Calculated properties

Crystal, Space group, Functional, Result
LiY₂CuSe₄ (112̄0), "R3m, No. 160", DFT-r2SCAN, E_surf 0.73 J/m^2
Ca₂P₂O₇, "C2/c, No. 15", r2SCAN+rVV10, bulk modulus B_0 86 GPa
Sn₂As, "R3̄m, No. 166", rev-vdW-DF2, magnetic moment per atom 0.00 μB per atom
Ca₂PaN₃ (131), "C2/c, No. 15", DFT-r2SCAN, ionization energy 3.20 eV